{"compound": "reaction Mo((CH3)3CN)2Cl2* + Al(CH3)2* → Mo((CH3)3CN)2Cl* + Al(CH3)2Cl* on Mo(110)", "method": "optB88-vdW//rev-vdW-DF2", "remark": "this method puts whole depositions too far uphill", "energy of reaction with all species adsorbed separately [eV]": 0.31}
{"compound": "bare Ru(0001)", "system": "reaction BuSH → SBu* + H* (by S-H scission; BuSH = butanethiol), 1.01 nm² cell", "method": "RPBE//r2SCAN+rVV10", "remark": "not checked against measurements", "energy change of reaction from isolated reactants to adsorbed products [eV]": -1.76}
{"compound": "amorphous SiO2 with 4.1 OH per nm²", "system": "reaction O-[C8H11O2Si]* + Ru(EtCp)2 → O-Ru(EtCp)* + [C8H11O2Si]EtCp (Ru(EtCp)2 = bis(ethylcyclopentadienyl)ruthenium) at a full inhibitor layer of trimethoxy(phenyl)silane (bound by SiPh(OMe)3 + H* → SiC8H11O2* + CH4O; 2.1 per nm²), 1.45 nm² cell", "method": "r2SCAN+rVV10", "remark": "not checked against measurements; one patch of a glass that a learned potential made; the slab has a lower form", "energy change of reaction from isolated reactants to adsorbed products [eV]": 2.07}
{"compound": "*CH₃CH₂O → *CH₃CHO + *H over Ir(111)", "method": "optB88-vdW//rev-vdW-DF2", "remark": "not checked against measurements", "energy of reaction with all species adsorbed separately [eV]": -0.29}